DFT results

At the LMBJ level, CdSiAsP (P-4, no. 81) (2 + 2 superlattice) shows a computed band gap E_g of 1.9 eV.